r²SCAN + transition-state theory gives V_O in a-InGaZnO4 (168-atom supercell, sample 1) (remark: a learned potential made the glass; not checked against measurements) a log10 of the defect diffusion coefficient in cm²/s at 100 °C, with the Fermi level at the CBM and trapping at charge 0 of -22.7, a log10 of the defect diffusion coefficient in cm²/s at 200 °C, with the Fermi level at the CBM and trapping at charge 0 of -18.2, a log10 of the defect diffusion coefficient in cm²/s at 300 °C, with the Fermi level at the CBM and trapping at charge 0 of -15.3 and a log10 of the defect diffusion coefficient in cm²/s at 400 °C, with the Fermi level at the CBM and trapping at charge 0 of -13.3.